Computed values

DFT-PBEsol predicts that a (001)-oriented Ba2Li3N4Nb surface in C2/c (4.8 Å film) has an ionization energy of 2.6 eV.

DFT-HSE06 predicts that a (010)-oriented CdRbSe2Tl surface in C2/m (8.8 Å film) has an ionization energy of 4.5 eV.

HISS gives a (100)-oriented C2Mg surface in P4_2/mnm (7.8 Å film) an ionization energy of 7.7 eV.

SOGGA predicts that a (10-10)-oriented Pb2SrTe3 surface in P-3m1 (11.9 Å film) has an ionization energy of 4.6 eV.

DFT (LDA) predicts that a (010)-oriented AsSbSnZn surface in Cc (4.3 Å film) has an ionization energy of 5.0 eV.

DFT (LDA) gives a (100)-oriented HKSn surface in Ama2 (9.3 Å film) an ionization energy of 3.3 eV.

DFT-PBEsol predicts that a (11-20)-oriented HLaO surface in R-3m (8.0 Å film) has an ionization energy of 4.0 eV.

DFT-HSE06 predicts that a (11-20)-oriented InSSbSn surface in R3m (9.5 Å film) has an ionization energy of 5.0 eV.

DFT (LDA) predicts that a (11-20)-oriented In2S3 surface in R-3c (13.1 Å film) has an ionization energy of 6.4 eV.

DFT-r2SCAN predicts that the (11-20) surface of SmCuO2 in R-3m (3.6 Å film) has an ionization energy of 4.5 eV.

DFT-PBEsol gives a (100)-oriented Ag2AlBO4 surface in I-4 (7.2 Å film) an ionization energy of 5.6 eV.

DFT-r2SCAN predicts that the (010) surface of KCNSe in P21/c (3.7 Å film) has an ionization energy of 5.6 eV.

DFT-r2SCAN predicts that the (110) surface of KVCl6 in F-43m (10.2 Å film) has an ionization energy of 7.6 eV.

r2SCAN+rVV10 gives a 2D slab of Se10Sn2Ti2Zr an ionization energy of 5.9 eV.

DFT (LDA) gives the (010) surface of MgHgSe2 in Cm (10.7 Å film) an ionization energy of 5.9 eV.

vdW-DF-C09 gives a sheet of Al2Te5 in C2/m (3 layers) an ionization energy of 4.7 eV.

DFT (LDA) predicts that a (010)-oriented CdMgSeTe surface in Cc (4.4 Å film) has an ionization energy of 6.0 eV.

DFT (LDA) gives a sheet of Ge2O3 in R-3 (1 layer) an ionization energy of 6.1 eV.

DFT-PBEsol predicts that a (11-20)-oriented HgS3Zn2 surface in P3m1 (3.9 Å film) has an ionization energy of 5.9 eV.

DFT-HSE06 predicts that a (110)-oriented ordered NaCl0.8Br0.2 surface in C2/m (7.6 Å film) has an ionization energy of 7.3 eV.

DFT-HSE06 predicts that a (100)-oriented Pb4SnTe5 surface in Immm (6.8 Å film) has an ionization energy of 4.4 eV.

rev-vdW-DF2 predicts that a 2D slab of Br2ClCr in C2/m (2 layers) has an ionization energy of 6.4 eV.

MGGAC predicts that a sheet of CdAt2 in R-3m (3 layers) has an ionization energy of 6.4 eV.

optB88-vdW predicts that a 2D slab of I2PdTe in P2_1/m (2 layers) has an ionization energy of 5.7 eV.